Calculated properties

Task: estimate the r²SCAN-L result for SrPd2SiP [I4mm, no. 107].
Answer: electronic density of states near the Fermi level (within about 0.2 eV) 0.452 states/eV per atom

Task: estimate the r²SCAN result for intermetallic Cr2Mn [Cmcm, no. 63] ((010)-plane biaxial strain: +0.8%).
Answer: electronic density of states near the Fermi level (within about 0.2 eV) 1.087 states/eV per atom, strain energy per atom 2.143 meV per atom and average in-plane stress (tensile positive) 3.784 GPa

Q: What does LDA give for gold tin antimonide (AuSnSb) [P3m1, no. 156] (P = 3 GPa)?
A: The electronic density of states near the Fermi level (within about 0.2 eV) is 0.409 states/eV per atom and the avg. Fermi velocity vF is 11.76 10⁵ m/s.

Task: estimate the r²SCAN+rVV10 result for intermetallic VPd2Au [P4/mmm, no. 123].
Answer: electronic density of states near the Fermi level (within about 0.2 eV) 0.835 states/eV per atom and avg. Fermi velocity vF 4.323 10⁵ m/s

Q: What does rVV10 give for ZrHfS3Te [P3m1] (-1% biaxial strain in the (0001) plane)?
A: The electronic density of states near the Fermi level (within about 0.2 eV) is 0.272 states/eV per atom, the strain energy per atom is 1.729 meV per atom and the average in-plane stress (tensile positive) is -1.109 GPa.

Q: What does OFR2 give for Sn2GeSi5 [P3m1, no. 156] ((0001)-plane biaxial strain: -1.6%)?
A: The electronic density of states near the Fermi level (within about 0.2 eV) is 0.093 states/eV per atom, the strain energy per atom is 6.747 meV per atom and the average in-plane stress (tensile positive) is -2.853 GPa.

Q: What does r²SCAN+SOC give for dizirconium carbide [P-3m1, no. 164] (using the Ta2C cell parameters)?
A: The electronic density of states near the Fermi level (within about 0.2 eV) is 0.656 states/eV per atom and the avg. Fermi velocity vF is 3.475 10⁵ m/s.

Task: estimate the PBEsol result for niobium aluminum nitride (Nb2AlN) [R-3m, no. 166].
Answer: electronic density of states near the Fermi level (within about 0.2 eV) 0.734 states/eV per atom, avg. Fermi velocity vF 2.588 10⁵ m/s, G_VRH 32.40 GPa, polycrystalline Young's modulus (Hill) 91.70 GPa, C11 229.6 GPa and C12 117.4 GPa

Q: What does LDA give for SrSn2Ge2 [P-3m1]?
A: The electronic density of states near the Fermi level (within about 0.2 eV) is 0.262 states/eV per atom.

Q: What does vdW-DF3-opt1 give for intermetallic Sc2HfIn3 [P4/mmm, no. 123]?
A: The electronic density of states near the Fermi level (within about 0.2 eV) is 0.947 states/eV per atom.

Task: estimate the optB86b-vdW result for V2Al [Cmcm].
Answer: electronic density of states near the Fermi level (within about 0.2 eV) 0.908 states/eV per atom

Q: What does OFR2 give for manganese disilicide [I4/mcm, no. 140]?
A: The electronic density of states near the Fermi level (within about 0.2 eV) is 0.565 states/eV per atom.